DFT results

When MgZnSi2O6 in C2/c (+0.75% shear strain between [100] and [010]) is calculated with MACE-MPA-0+D3(BJ) (machine-learned potential), the E(ε) − E(0) is 0.122 meV per atom and the shear stress σ_s is 0.466 GPa.